Simulation summary

We ran r2SCAN ΔSCF on r2SCAN+rVV10 geometries on a Cl atom (bonded to W, and to 2 Cu of the surface; one of 2 alike) of intact adsorbed WCl5 on bare Cu(111) surface (surface concentration Γ = 1.14 nm⁻²) (remark: not checked against measurements; may be in another magnetic state) and found that its core-level Cl 2p3/2 binding-energy shift (relative to Cl bonded to H in gaseous HCl, after adding the adsorbate-free surface's work function) is -4.71 eV, its initial-state part of the Cl 2p3/2 shift (relative to Cl bonded to H in gaseous HCl, after adding the adsorbate-free surface's work function) is 0.50 eV and its final-state (screening) part of the Cl 2p3/2 shift (relative to Cl bonded to H in gaseous HCl, after adding the adsorbate-free surface's work function) is -5.21 eV.
When a Cl atom (bonded to W; Cl-W 2.29 Å) of intact adsorbed WCl5 on Mo(110)-(2×1) with 0.5 ML of O in threefold hollow sites (surface concentration Γ = 0.89 nm⁻²) is calculated with r2SCAN ΔSCF on r2SCAN+rVV10 geometries (remark: not checked against measurements; partly dissociated, with a bond stretched by over 18%; at best metastable, as a reacted form is lower; may include a change of magnetic state), the core-level Cl 2p3/2 binding-energy shift (relative to Cl bonded to H in gaseous HCl, after adding the adsorbate-free surface's work function) is -4.45 eV and the final-state (screening) part of the Cl 2p3/2 shift (relative to Cl bonded to H in gaseous HCl, after adding the adsorbate-free surface's work function) is -3.81 eV.
When a Cl atom (in Cl2HSi; bonded to Si) of reacted SiHCl3 (split into Cl2HSi (on Ga and N) and Cl (on Ga)) on GaN(10$\bar{1}$0) (clean surface) (surface concentration Γ = 1.01 nm⁻²) is calculated with PBEsol ΔSCF on r2SCAN+rVV10 geometries (remark: not checked against measurements; other products may be lower), the core-level Cl 2p3/2 binding-energy shift (relative to Cl bonded to Si in gaseous SiHCl3) is -1.73 eV.
We ran PBEsol ΔSCF on r2SCAN+rVV10 geometries on a Cl atom (bonded to 3 Zn of the surface) of reacted SiMe3Cl (split into C3H9FSi (with F from the slab, with no bond to the surface) and Cl (on Zn)) on fluorinated wurtzite ZnO(0001), with 5.6 bridging F per nm² (surface concentration Γ = 0.92 nm⁻²) (remark: not checked against measurements; the slab has an unscreened polarization field; other products may be lower) and found that its core-level Cl 2p3/2 binding-energy shift (relative to Cl bonded to Si in gaseous SiMe3Cl) is -1.00 eV.
We ran r2SCAN ΔSCF on r2SCAN+rVV10 geometries on a Cl atom (bonded to Ta, and to Si of the surface) of intact adsorbed TaCl5 on clean Si$_{0.5}$Ge$_{0.5}$(100)-p(2×2) with buckled dimers (surface concentration Γ = 0.82 nm⁻²) (remark: not checked against measurements; one random arrangement of the alloy; partly dissociated, with a bond stretched by over 18%) and found that its core-level Cl 2p3/2 binding-energy shift (relative to Cl bonded to Ta in gaseous TaCl5, a mean over 5 such atoms) is -1.71 eV, its initial-state part of the Cl 2p3/2 shift (relative to Cl bonded to Ta in gaseous TaCl5, a mean over 5 such atoms) is 0.16 eV and its final-state (screening) part of the Cl 2p3/2 shift (relative to Cl bonded to Ta in gaseous TaCl5, a mean over 5 such atoms) is -1.87 eV.
We ran RPBE ΔSCF on r2SCAN+rVV10 geometries on a Cl atom (in Cl4W; bonded to W; one of 3 alike) of the adsorbed product of the step WCl5 → WCl4* + Cl* on bare Pt(111) surface (surface concentration Γ = 0.94 nm⁻²) (remark: not checked against measurements; the program warned about the relaxation's electronic state; the product may have lower forms) and found that its core-level Cl 2p3/2 binding-energy shift (relative to Cl bonded to H in gaseous HCl, after adding the adsorbate-free surface's work function) is -3.75 eV.
We ran HSE06 ΔSCF on r2SCAN+rVV10 geometries on a Cl atom (in Cl3Si; bonded to Si; Cl-Si 2.21 Å) of the adsorbed product of the step N-H* + SiCl4 → N-SiCl3* + HCl on AlN(10-10), with one NH2 on each top Al and one H on each top N (coverage 1.08 per nm²) (remark: not checked against measurements; the product may have lower forms) and found that its core-level Cl 2p3/2 binding-energy shift (relative to Cl bonded to Si in gaseous SiCl4) is -4.64 eV.
We ran r2SCAN ΔSCF on r2SCAN+rVV10 geometries on a Cl atom (in ClP; bonded to P; accepting an H bond from O) of reacted PCl3 (split into ClP (on O) and 2 × Cl (on Zr)) on ($\bar{1}$11)-oriented monoclinic ZrO$_2$ after surface hydroxylation (4.5 × 10¹⁴ OH/cm² in bridging sites) (surface concentration Γ = 0.75 nm⁻²) (remark: not checked against measurements; other products may be lower) and found that its core-level Cl 2p3/2 binding-energy shift (relative to Cl bonded to P in gaseous PCl3) is -2.97 eV, its initial-state part of the Cl 2p3/2 shift (relative to Cl bonded to P in gaseous PCl3) is -1.47 eV and its final-state (screening) part of the Cl 2p3/2 shift (relative to Cl bonded to P in gaseous PCl3) is -1.50 eV.
When a Cl atom (in a molecule with no bond to the surface; bonded to W; one of 6 alike) of intact adsorbed WCl6 on amorphous SiO$_2$ surface at a coverage of 4.1 OH per nm² (surface concentration Γ = 0.69 nm⁻²) is calculated with HSE06 ΔSCF on r2SCAN+rVV10 geometries (remark: not checked against measurements; one small patch, and a learned potential made the glass; the surface is metastable, as it has a lower form; less sure, as electrons probably drifted into a level that the hole pulls down), the core-level Cl 2p3/2 binding-energy shift (relative to Cl bonded to W in gaseous WCl6) is -0.39 eV.
We ran PBEsol ΔSCF on r2SCAN+rVV10 geometries on a Cl atom (bonded to Ti of the surface) of reacted SiMe3Cl (split into C3H9Si (on O) and Cl (on Ti)) on clean rutile TiO$_2$(110) (surface concentration Γ = 0.87 nm⁻²) (remark: not checked against measurements; other products may be lower) and found that its core-level Cl 2p3/2 binding-energy shift (relative to Cl bonded to Si in gaseous SiMe3Cl) is -1.42 eV.
We ran r2SCAN ΔSCF on r2SCAN+rVV10 geometries on a Cl atom (bonded to 3 Co of the surface; one of 4 alike) of reacted GeCl4 (split into Ge (on Co) and 4 × Cl (on Co)) on bare Co(0001) (coverage 1.19 per nm²) (remark: not checked against measurements; other products may be lower) and found that its core-level Cl 2p3/2 binding-energy shift (relative to Cl bonded to Ge in gaseous GeCl4, after adding the adsorbate-free surface's work function) is -2.88 eV, its initial-state part of the Cl 2p3/2 shift (relative to Cl bonded to Ge in gaseous GeCl4, after adding the adsorbate-free surface's work function) is 0.11 eV and its final-state (screening) part of the Cl 2p3/2 shift (relative to Cl bonded to Ge in gaseous GeCl4, after adding the adsorbate-free surface's work function) is -2.99 eV.
We ran RPBE ΔSCF on r2SCAN+rVV10 geometries on a Cl atom (bonded to W, and to Al of the surface; Cl-W 2.72 Å, Cl-surface Al 2.27 Å) of intact adsorbed WOCl4 on bare NiAl(110) (coverage 1.08 per nm²) (remark: not checked against measurements; partly dissociated, with a bond stretched by over 18%) and found that its core-level Cl 2p3/2 binding-energy shift (relative to Cl bonded to W in gaseous WOCl4, after adding the adsorbate-free surface's work function) is -2.90 eV.
We ran PBEsol ΔSCF on r2SCAN+rVV10 geometries on a Cl atom (in Cl3Si; bonded to Si, and to Hf of the surface) of reacted SiCl4 (split into Cl3Si (on Hf and O) and Cl (on Hf)) on fluorinated monoclinic HfO$_2$(001) with 7.6 × 10¹⁴ bridging F atoms/cm² (surface concentration Γ = 0.95 nm⁻²) (remark: not checked against measurements; one of several forms of this termination; the surface is metastable, as it has a lower form; other products may be lower) and found that its core-level Cl 2p3/2 binding-energy shift (relative to Cl bonded to Si in gaseous SiCl4) is -0.94 eV.
When a Cl atom (bonded to Mo) of intact adsorbed MoCl5 on p(2×2) asymmetric-dimer reconstruction of clean Si(100) (surface concentration Γ = 0.85 nm⁻²) is calculated with r2SCAN ΔSCF on r2SCAN+rVV10 geometries (remark: not checked against measurements; may be in another magnetic state; at best metastable, as a reacted form is lower; less sure, as electrons probably drifted into a level that the hole pulls down), the core-level Cl 2p3/2 binding-energy shift (relative to Cl bonded to H in gaseous HCl) is -3.74 eV and the final-state (screening) part of the Cl 2p3/2 shift (relative to Cl bonded to H in gaseous HCl) is -3.75 eV.
We ran r2SCAN ΔSCF on r2SCAN+rVV10 geometries on a Cl atom (bonded to Ta; Cl-Ta 2.36 Å) of intact adsorbed TaCl5 on bare α-Al2O3(0001) (coverage 0.73 per nm²) (remark: not checked against measurements) and found that its core-level Cl 2p3/2 binding-energy shift (relative to Cl bonded to Ta in gaseous TaCl5, a mean over 5 such atoms) is -2.56 eV, its initial-state part of the Cl 2p3/2 shift (relative to Cl bonded to Ta in gaseous TaCl5, a mean over 5 such atoms) is -1.42 eV and its final-state (screening) part of the Cl 2p3/2 shift (relative to Cl bonded to Ta in gaseous TaCl5, a mean over 5 such atoms) is -1.14 eV.
We ran PBEsol ΔSCF on r2SCAN+rVV10 geometries on a Cl atom (bonded to La of the surface; accepting 3 H bonds from O) of reacted Cl2 (split into 2 × Cl (on La)) on hydroxylated hexagonal La2O3(0001), with 10.0 OH per nm² (coverage 0.83 per nm²) (remark: not checked against measurements; one of several forms of this termination; the surface is metastable, as it has a lower form; other products may be lower; a little less sure, as it converged slowly) and found that its core-level Cl 2p3/2 binding-energy shift (relative to Cl bonded to Cl in gaseous Cl2) is -6.73 eV.